Crystal; Symmetry; Theory; Result
orthorhombic Ge1 O2; C2221, orthorhombic; r2SCAN with spin–orbit coupling; "spin-orbit-induced spin splitting in the valence band 1 meV; CB spin splitting 0.00 meV"
cubic FrMgPO4·6H2O; F-43m, cubic; r2SCAN with spin–orbit coupling; "spin-orbit-induced spin splitting in the valence band 0.00 meV; CB spin splitting 0.00 meV"
trigonal Mo1 Se2 Te2 W1; P-3m1, trigonal; r2SCAN with spin–orbit coupling; "spin-orbit-induced spin splitting in the valence band 0.00 meV; valence-band spin-splitting strength α_v 0.00 eV Å; CB spin splitting 0.00 meV; coefficient α of the linear-in-k spin splitting in the conduction band 0.00 eV Å"
trigonal F6 Hg1 Te1; P-31c, trigonal; r2SCAN with spin–orbit coupling; "spin-orbit-induced spin splitting in the valence band 0.00 meV; valence-band spin-splitting strength α_v 0.00 eV Å; CB spin splitting 0.00 meV; coefficient α of the linear-in-k spin splitting in the conduction band 0.00 eV Å"
monoclinic Li2 Mg1 O4 Pd1; P2/m, monoclinic; r2SCAN with spin–orbit coupling; "spin-orbit-induced spin splitting in the valence band 0.00 meV; valence-band spin-splitting strength α_v 0.00 eV Å; CB spin splitting 0.00 meV; coefficient α of the linear-in-k spin splitting in the conduction band 0.00 eV Å"
orthorhombic As1 Au1 Rb2; Cmcm, orthorhombic; r2SCAN with spin–orbit coupling; "spin-orbit-induced spin splitting in the valence band 0.00 meV; valence-band spin-splitting strength α_v 0.00 eV Å; CB spin splitting 0.00 meV; coefficient α of the linear-in-k spin splitting in the conduction band 0.00 eV Å"
trigonal Fe3 Si2 Ti1; P-3m1, trigonal; r2SCAN with spin–orbit coupling; "spin-orbit-induced spin splitting in the valence band 0.00 meV; valence-band spin-splitting strength α_v 0.00 eV Å; CB spin splitting 0.00 meV; coefficient α of the linear-in-k spin splitting in the conduction band 0.00 eV Å"
β-K2SO4-type Cs2SeO4; Pnma; r2SCAN with spin–orbit coupling; "spin-orbit-induced spin splitting in the valence band 0.00 meV; valence-band spin-splitting strength α_v 0.00 eV Å; CB spin splitting 0.00 meV; coefficient α of the linear-in-k spin splitting in the conduction band 0.00 eV Å"